Calculated properties

r2SCAN meta-GGA run on LiCa2NS in P4/mmm finished: calculated band gap = 1.4 eV
r2SCAN+rVV10 run on tetragonal SrBa2I6 in #139 finished: mass density = 4.58 g cm⁻³, E_compound − E_competing phases = 46 meV per atom, atomization energy per atom = 3.68 eV/atom
r2SCAN meta-GGA run on rhombohedral GaNb3B4 in #166 finished: calculated band gap = 0.0 eV
anisotropic Eliashberg theory in PBEsol run on Lu2Au3Hg in P4mm finished: Tc obtained by solving the anisotropic Eliashberg equations = 0.0 K
r2SCAN meta-GGA run on srilankite Ti2ZrO6 finished: high-frequency dielectric constant = 5.91, minimum optical vibrational frequency = 85 cm⁻¹, highest zone-centre vibrational frequency including the LO shift = 877 cm⁻¹, greatest of the three principal refractive indices = 2.52, maximum principal value of the zirconium Born effective charge tensor = 6.24 e
r2SCAN+rVV10 run on GaPO4 in C2221 finished: mass density = 3.44 g cm⁻³, E_compound − E_competing phases = 15 meV per atom, atomization energy per atom = 5.33 eV/atom; vs measured: density 3.26 g/cm³ (orthorhombic (pseudotetragonal), metastable modification, X-ray density)
r2SCAN meta-GGA run on tetragonal zinc bromide in #92 finished: formation energy per atom = -1.0 eV/atom; vs measured: ZnBr2 (I41/acd): formation enthalpy -328.7 kJ/mol (298 K)
r2SCAN+D4 run on orthorhombic AlGaI2Cl2 in #42 finished: magnetic moment = 0.0 μB per atom
r2SCAN+rVV10, from the Fermi surface run on Pr3Pt2 in R-3 finished: mean free-carrier plasma frequency ωpl = 2.11 eV
r2SCAN+rVV10 run on wurtzite zinc sulfide in #186 finished: mass density = 4.18 g cm⁻³, E_compound − E_competing phases = -568 meV per atom, atomization energy per atom = 3.35 eV/atom; vs measured: density 4.09 g/cm³ (wurtzite 2H, X-ray density); ZnS (phase not stated): cohesive energy 615.51 kJ/mol (enthalpy of atomisation at 298.15 K)
r2SCAN meta-GGA run on RbB2F7 in P1 finished: high-frequency dielectric constant = 1.74, min. optical phonon freq. (Γ point) = 36 cm⁻¹, highest zone-centre vibrational frequency including the LO shift = 1327 cm⁻¹
r2SCAN+rVV10 run on NdRu2Ir2B4 in P42 finished: cell volume per atom = 13 Å³ per atom
r2SCAN meta-GGA run on rhombohedral magnesium carbonate in #155 finished: static dielectric constant ε0 = 7; vs measured: MgCO3 (R-3c): static permittivity 8.1 (291 K, at 0.2 MHz)
r2SCAN with independent particles and HSE06's gap run on trigonal Ca2O2F2 in #164, gap: HSE06, wavelength: 589, thickness: 500 finished: IPA optical dielectric constant = 2.45
r2SCAN meta-GGA run on hexagonal Au3Ba in #191 finished: formation energy per atom = -0.6 eV/atom
perturbation theory (r2SCAN) run on AcGaAlH in P3m1, temperature: 300, bands: hse06, carriers: holes, doping: 19 finished: AMSET input high-frequency relative permittivity = 27.1
r2SCAN+rVV10 run on NaCaSb in P-62m finished: calculated minimum direct band gap = 1.31 eV
r2SCAN meta-GGA run on monoclinic RuY2Si2 in #12 finished: formation energy per atom = -0.9 eV/atom
r2SCAN meta-GGA run on orthorhombic AgNaO2 in #63 finished: magnetic moment = 0.0 μB per atom
r2SCAN+rVV10 run on SrAg2Se2 in P-3m1 finished: mass density = 6.29 g cm⁻³, E_compound − E_competing phases = 12 meV per atom, atomization energy per atom = 3.75 eV/atom
r2SCAN meta-GGA run on cubic InCu2La in #225 finished: formation energy per atom = -0.3 eV/atom
r2SCAN meta-GGA run on tetragonal Mg4BaSi2H2 in #136 finished: magnetic moment = 0.0 μB per atom
r2SCAN meta-GGA run on PaOS in P4/nmm finished: cell volume per atom = 17 Å³ per atom
r2SCAN meta-GGA run on LaTiTaO6 in P321 finished: magnetic moment = 0.0 μB per atom